Pb2HfTiO6 (space group Imm2) | rSCAN (remark: doubtful: it includes the strain energy of another functional's geometry) | energy of formation: -2.72 eV per atom
TiHfSe4 (space group P-3m1) | rev-vdW-DF2 | energy of formation: -1.23 eV per atom
MnS2 (space group Fd-3m) | r2SCAN meta-GGA (remark: doubtful: it includes the strain energy of another functional's geometry) | energy of formation: -0.76 eV per atom [experimental value: MnS2 (hauserite, Pa-3): formation enthalpy = -223.8 kJ/mol (298.15 K)]
cinnabar-phase HgSe | DFT (PBEsol) | energy of formation: -0.11 eV per atom [experimental value: HgSe (α, F-43m): formation enthalpy = -57 kJ/mol (298.15 K, third-law evaluation, uncertainty 20, torsion-effusion vapour pressure)]
Ga4Al2P3As3 (space group P3m1) | DFT (PBE) | energy of formation: -0.42 eV per atom
W2S3Te (space group P3m1) | optB88-vdW (remark: doubtful: it includes the strain energy of another functional's geometry) | energy of formation: -0.70 eV per atom
Ti2TaRu3 (space group P4/mmm) | SevenNet-l3i5 (machine-learned potential) | energy of formation: -0.66 eV per atom
Rb4CoAuC4 (space group P-3m1) | optB88-vdW | energy of formation: 0.15 eV per atom
MgHgSe2 (space group R3m) | DFT (PBE) | energy of formation: -0.74 eV per atom
LiCa2ReO6 (space group Fm-3m) | DFT (PBEsol) | energy of formation: -2.34 eV per atom
AlIn3O6 (space group R3) | RPBE (remark: doubtful: it includes the strain energy of another functional's geometry) | energy of formation: -1.64 eV per atom
AuLaTe2 (space group R-3m) | SevenNet-0 (machine-learned potential) | energy of formation: -0.85 eV per atom
GeSb2Te4 (space group R-3m) | rVV10 | energy of formation: 0.00 eV per atom [experimental value: formation enthalpy = -79.14 kJ/mol, or -0.1172 eV/atom (layered tetradymite-like, 298 K, silver-saturated, extrapolated from 455-505 K, EMF of galvanic cells)]
AlW3 (space group Fm-3m) | PET-MAD-S 1.6 (machine-learned potential) | energy of formation: 0.14 eV per atom
TbY2FeGe2 (space group Pnma) | DFT (PBE) | energy of formation: -0.64 eV per atom
ScGa3C (space group Pm-3m) | DFT (PBEsol) | energy of formation: 0.51 eV per atom